OH-terminated m-HfO2(-111) (terminal OH: 2.3 nm⁻², bridging OH: 2.3 nm⁻²), Sn atom (in C4H12N2Sn; bonded to 2 N, and to 2 O of the surface) of the adsorbed product of the step O-H* + O-Sn(NMe2)3* → (O)2Sn(NMe2)2* + HNMe2 (earlier: Sn(NMe2)4 binds at O-H and loses NMe2 as HNMe2), adsorbed at an areal density of 0.76/nm²; r²SCAN ΔSCF on r²SCAN+rVV10 geometries (remark: its lab check passed, but had no case like this; its calibration, in a metal, may not carry over; the product may have lower forms); core-level Sn 3d5/2 binding energy (from the vacuum level of the adsorbate-free surface, calibrated to one measured line) 491.85 eV